* CaAgAlF6 (No. 163): r2SCAN meta-GGA strongest infrared line 573 cm-1, strongest infrared line's intensity 886 km/mol, total infrared intensity 2533 km/mol, highest polar longitudinal frequency 663 cm-1
* RbZn2(BO3)Cl2 (R32): r2SCAN meta-GGA strongest infrared line 1262 cm-1, strongest infrared line's intensity 2780 km/mol, total infrared intensity 4125 km/mol, highest polar longitudinal frequency 1322 cm-1
* Pb3ZrTi2O9 (Cm): r2SCAN meta-GGA strongest infrared line 208 cm-1, strongest infrared line's intensity 3453 km/mol, total infrared intensity 22588 km/mol, highest polar longitudinal frequency 821 cm-1
* Ba12Cl5F19 (P-62m): r2SCAN meta-GGA strongest infrared line 190 cm-1, strongest infrared line's intensity 1100 km/mol, total infrared intensity 7803 km/mol, highest polar longitudinal frequency 350 cm-1
* BaSrMgTeO6 (No. 216): r2SCAN meta-GGA strongest infrared line 301 cm-1, strongest infrared line's intensity 2450 km/mol, total infrared intensity 6548 km/mol, highest polar longitudinal frequency 742 cm-1
* LiGaSiO4 (No. 146): r2SCAN meta-GGA strongest infrared line 914 cm-1, strongest infrared line's intensity 793 km/mol, total infrared intensity 4332 km/mol, highest polar longitudinal frequency 1054 cm-1
* Sr2BiVO6 (No. 36): r2SCAN meta-GGA strongest infrared line 804 cm-1, strongest infrared line's intensity 1154 km/mol, total infrared intensity 6657 km/mol, highest polar longitudinal frequency 875 cm-1
* Ca2YMoO6 (No. 14): r2SCAN+U and HSE06 strongest infrared line 545 cm-1, strongest infrared line's intensity 1270 km/mol, total infrared intensity 12136 km/mol, highest polar longitudinal frequency 753 cm-1
* BaSiB2Se6 (P1): r2SCAN meta-GGA strongest infrared line 517 cm-1, strongest infrared line's intensity 482 km/mol, total infrared intensity 3076 km/mol, highest polar longitudinal frequency 630 cm-1
* La2ZnTiO6 (No. 14): r2SCAN meta-GGA strongest infrared line 191 cm-1, strongest infrared line's intensity 1660 km/mol, total infrared intensity 11917 km/mol, highest polar longitudinal frequency 660 cm-1
* SrYAgSe2S (No. 63): r2SCAN meta-GGA strongest infrared line 137 cm-1, strongest infrared line's intensity 414 km/mol, total infrared intensity 1731 km/mol, highest polar longitudinal frequency 279 cm-1
* InMoO4F (No. 12): r2SCAN meta-GGA strongest infrared line 876 cm-1, strongest infrared line's intensity 1411 km/mol, total infrared intensity 4581 km/mol, highest polar longitudinal frequency 1008 cm-1